Calculated properties

amorphous HfO2 with 6.7 OH/nm², reaction O-H* + HfCp(NMe2)3 → O-Hf(C5H5)(NMe2)2* + HNMe2 (HfCp(NMe2)3 = (cyclopentadienyl)tris(dimethylamido)hafnium) at a full inhibitor layer of methanesulfonic acid (bound by MeSO3H + OH* → CH3SO3* + H2O; 4.2 per nm²), less one molecule per cell,, A = 1.19 nm² per cell; r2SCAN+rVV10 (remark: a spectator ligand has slipped on or left its metal; an unconfirmed saddle; one patch of a glass that a learned potential made; the reference layer relaxed to a lower form); r‡(H–N) for the reacting atoms 1.03 angstrom; r‡(Hf–O) for the reacting atoms 2.55 angstrom; r‡(O–H) for the reacting atoms 1.73 angstrom; r‡(Hf–N) for the reacting atoms 2.34 angstrom
a-Si3N4 with 4.3 NH2/nm² and 4.3 NH/nm², reaction N-H* + Hf(NMe2)4 → N-Hf(NMe2)3* + HNMe2 (Hf(NMe2)4 = tetrakis(dimethylamido)hafnium) at a full inhibitor layer of butanoic acid (bound by nPrCOOH + NH2* → C4H7O2* + NH3; 4.3 per nm²), less one molecule per cell,, A = 1.16 nm² per cell; r2SCAN+rVV10 (remark: an unconfirmed saddle; one patch of a glass that a learned potential made; the slab has a lower form); TS H–N distance (reacting, shortest of 4) 1.02 angstrom; longest reacting H–N distance at the TS (of 4) 4.57 angstrom; transition-state Hf-N distance of the reacting pairs, shorter of the two 2.26 angstrom; max of the two reacting Hf-N distances at the TS 2.57 angstrom